Calculated properties

| Formula | Space group | Case | Method | Remark | Result |
|---|---|---|---|---|---|
| BaPbHf2O6 | P4/mmm | - | SevenNet-0 (machine-learned potential) | - | lowest optical phonon at the zone centre (negative if imaginary) -85.84 cm⁻¹ |
| B3AsSb2 | I-4m2 | - | MACE-MPA-0 (machine-learned potential) | - | lowest optical phonon at the zone centre (negative if imaginary) 102.0 cm⁻¹ |
| Cr4VN5 | R-3m | - | PET-OMat-S (machine-learned potential) | - | lowest optical phonon at the zone centre (negative if imaginary) 93.25 cm⁻¹ |
| B2 CoAl | Pm-3m | -0.5% biaxial strain in the (110) plane | PET-MAD-S 1.6 (machine-learned potential) | - | lowest optical phonon at the zone centre (negative if imaginary) 355.1 cm⁻¹ |
| 4H-ZnS | - | (0001)-plane biaxial strain: -0.75% | DFT-PBEsol | - | lowest optical phonon at the zone centre (negative if imaginary) 47.31 cm⁻¹ |
| Mn6ZnGeC2 | P4/mmm | - | SevenNet-l3i5 (machine-learned potential) | - | lowest optical phonon at the zone centre (negative if imaginary) 90.90 cm⁻¹ |
| Zr3SiO8 | Cmmm | - | DFT-PBEsol | - | lowest optical phonon at the zone centre (negative if imaginary) -60.37 cm⁻¹; mean electronic relative permittivity 4.979; long-wavelength refractive index (mean over directions) 2.231 |
| MgCdTe2 | P-4m2 | +1.2% strain applied along the [001] axis | DFT-PBEsol | - | lowest optical phonon at the zone centre (negative if imaginary) 43.10 cm⁻¹ |
| NbSi3C4 | P3m1 | - | PET-MAD-S 1.6 (machine-learned potential) | - | lowest optical phonon at the zone centre (negative if imaginary) 115.3 cm⁻¹ |
| YInN2 | R-3m | - | MACE-MPA-0 (machine-learned potential) | - | lowest optical phonon at the zone centre (negative if imaginary) 90.14 cm⁻¹ |
| Nb6ZnSn | Pm-3 | - | MACE-MPA-0 (machine-learned potential) | - | lowest optical phonon at the zone centre (negative if imaginary) 53.10 cm⁻¹ |
| Cu2ZnSnSe4 | I-42m | (100)-plane biaxial strain: +1.5% | PET-MAD-S 1.6 (machine-learned potential) | - | lowest optical phonon at the zone centre (negative if imaginary) 59.93 cm⁻¹ |
| HfSnS2Se2 | P2/m | (100)-plane biaxial strain: +3%, cell clamped out of plane | PBE+D3(BJ) | - | lowest optical phonon at the zone centre (negative if imaginary) 38.28 cm⁻¹ |
| Zn2SeTe | P3m1 | (0001)-plane biaxial strain: +3% | PBEsol+D3 | - | lowest optical phonon at the zone centre (negative if imaginary) 38.21 cm⁻¹ |
| HgMg4S3Se2 | R3m | - | MACE-MPA-0 (machine-learned potential) | - | lowest optical phonon at the zone centre (negative if imaginary) 22.48 cm⁻¹ |
| R8 Si | R-3 | +2% biaxial strain in the (0001) plane | DFT-PBE | - | lowest optical phonon at the zone centre (negative if imaginary) 137.7 cm⁻¹ |
| TiNbN2 | P-6m2 | at p = 4 GPa | DFT-r2SCAN | - | lowest optical phonon at the zone centre (negative if imaginary) 199.1 cm⁻¹ |
| Li2IBr | P4/mmm | - | LAK | doubtful | lowest optical phonon at the zone centre (negative if imaginary) -124.5 cm⁻¹ |
| InGaSeTe | Fmmm | - | MACE-MPA-0 (machine-learned potential) | - | lowest optical phonon at the zone centre (negative if imaginary) -41.84 cm⁻¹ |
| Au3Hg2 | C2/m | - | DFT-PBEsol | - | lowest optical phonon at the zone centre (negative if imaginary) 68.19 cm⁻¹ |
| In5P4As | I-4 | - | PET-OMAD-S+D3(BJ) (machine-learned potential) | - | lowest optical phonon at the zone centre (negative if imaginary) 67.06 cm⁻¹ |
| CoNi6Cu | P4/mmm | - | MACE-MPA-0 (machine-learned potential) | - | lowest optical phonon at the zone centre (negative if imaginary) 145.2 cm⁻¹ |
| NaIrSi3 | I4mm | - | DFT-PBEsol | - | lowest optical phonon at the zone centre (negative if imaginary) 145.7 cm⁻¹ |
| CsICl2 | R-3m | +3% shear strain between [0001] and [1-100] | MACE-MPA-0 (machine-learned potential) | - | lowest optical phonon at the zone centre (negative if imaginary) 28.08 cm⁻¹ |